Computed values

According to GGA-PBE, Al3P2As(11-20) surface (space group #156) (d_slab = 7.8 Å) (remark: doubtful: it includes the strain energy of another functional's geometry) has a γ_surf of 0.80 J/m^2.
Experimentally, TiO2 (rutile, P42/mnm) has a mean surface energy of 2.2 J/m² (surface enthalpy). According to Buckingham (force field), rutile titanium dioxide(001) surface (d_slab = 8.9 Å) has a γ_surf of 2.39 J/m^2.
According to GGA-PBEsol, the (001) surface of tetragonal WSi2 (space group I4/mmm) (3.9 Å film) has a γ_surf of 2.69 J/m^2.
According to PBE+D3(BJ), Sn4As3(10-11) surface (space group #166) (d_slab = 7.0 Å) has a γ_surf of 0.71 J/m^2.
At the MS2 level, C54 titanium digermanide(100) surface (space group #70) (d_slab = 7.5 Å) (remark: doubtful: it includes the strain energy of another functional's geometry) shows a γ_surf of 1.88 J/m^2.
At the DFT-LDA level, C54-titanium disilicide(001) surface (d_slab = 10.7 Å) (remark: doubtful: it includes the strain energy of another functional's geometry) shows a γ_surf of 2.27 J/m^2.
According to SevenNet-0 (machine-learned potential), TiIrO4(100) surface (space group #119) (d_slab = 7.7 Å) has a γ_surf of 0.59 J/m^2.
According to SevenNet-l3i5 (machine-learned potential), ordered MnSi0.5Ge0.5(001) surface (space group #4) (d_slab = 13.8 Å) has a γ_surf of 1.65 J/m^2.
At the r²SCAN level, the (001) surface of VW2Si6 (space group Immm) (19.0 Å film) (remark: doubtful: it includes the strain energy of another functional's geometry) shows a γ_surf of 2.98 J/m^2.
At the r2SCAN+SOC level, C16 Zr2Rh(101) surface (d_slab = 6.3 Å) (remark: doubtful: it includes the strain energy of another functional's geometry) shows a γ_surf of 1.85 J/m^2.
According to GGA-PBE, ordered Cd0.5Zn0.5S(11-20) surface (space group #160) (d_slab = 6.0 Å) has a γ_surf of 0.36 J/m^2.
At the GGA-PBE level, the (100) surface of ZnO (space group P42/mnm) (11.2 Å film) shows a γ_surf of 0.57 J/m^2.